Formula  Space group  System  Method  Remark  Result
cubic intermetallic MoCo₂  Fd3̄m  +0.75% [001] uniaxial strain  DFT (LDA)  doubtful  volume per atom 11.3 Å3/atom
VNbCSi  R3m  -0.5% biaxial strain in the (0001) plane  DFT (PBE)  -  ε_zz (z normal to the (0001) plane) 0.511 %
cubic hafnium silicate  F4̄3m  -  DFT (r2SCAN)  -  electron effective mass m* 0.64 m_e
antifluorite beryllium carbide  -  -1.5% [111] uniaxial strain  DFT (PBEsol)  -  electron effective mass m* 0.30 m_e